Calculations on a Se substitutional on Cl (site 1 of 2) in Na2CdSnCl6 [R3] (sublattice concentration 1/24) with PBEsol yield a substitution energy of 2.37 eV.

With HSE12+SOC, we obtain for a (100) slab of Pb3CdS4 [Imm2] (8.1-Å-thick slab) a computed Eg^dir of 2.307 eV.

With r2SCAN, we obtain for a neutral Al-on-Nb antisite in Nb2NiAl3 [P63/mmc] (36-atom cell) a D(E) averaged from about 0.4 eV below to about 0.4 eV above EF of 0.482 states/eV per atom.

Calculations on a neutral Si monovacancy (site 1 of 3) in Ti4Pt4GeSi3 [R3m] (36 atoms per supercell) with r2SCAN yield a total magnetization of the cell of 2 μB and a maximum local spin moment of 0.286 μB.